Simulation summary

RPBE + transition-state theory with r2SCAN vibrations run on single silicon adatom on the silicon-terminated (101) face of ThSi2-structured LaSi2, unreconstructed surface (remark: the same calculation in r2SCAN missed its lab check on pure metals' adatoms; its lowest form is Si vacancy plus 2 × Si adatom; a lower path may exist; another, rearranged cut of this plane is lower; this ideal face wouldn't be stable in equilibrium) finished: log10 of the defect diffusivity perpendicular to [010] in cm²/s at 300 °C = -14.9
r2SCAN + transition-state theory with r2SCAN vibrations run on missing Al atom in the fcc Al(210) surface, unreconstructed surface (remark: this method missed its lab check on pure metals' adatoms; this ideal face wouldn't be stable in equilibrium) finished: log10 of the defect diffusivity perpendicular to [001] in cm²/s at 300 °C = -8.1